Calculated properties

GeGaSbTe4, nanosheet; GGA-PBE (remark: doubtful); ionization potential 5.03 eV